DFT results

## SrSb2Te8Se2 (space group C2221)
DFT-r2SCAN results
net magnetic moment: 0.00 μB per atom

## Y₂BeO₄ (space group No. 62)
DFT-r2SCAN results
net magnetic moment: 0.00 μB per atom

## La₂GaN₃ (space group No. 36)
DFT-r2SCAN results
net magnetic moment: 0.00 μB per atom

## ScHf₃Be₄Ge₄ (space group No. 164)
DFT-PBEsol results
net magnetic moment: 0.00 μB per atom

## calcium peroxide (space group No. 139)
r2SCAN+rVV10 results
net magnetic moment: 0.00 μB per atom

## SrTm5MgS8 (space group Immm)
DFT-r2SCAN results
remark: 4f moments left out
net magnetic moment: 0.00 μB per atom

## monoclinic zinc tungstate
DFT-r2SCAN results
net magnetic moment: 0.00 μB per atom

## Cs₂PtSe₁₂ (space group No. 198)
r2SCAN+rVV10 results
net magnetic moment: 0.00 μB per atom